| Crystal | Symmetry | Functional | Computed band-gap energy [eV] |
|---|---|---|---|
| K2HgReCl8 | P2/m, #10 | HSE06 | 2.8 |
| Pa2TeS | R-3m | HSE06 | 0.0 |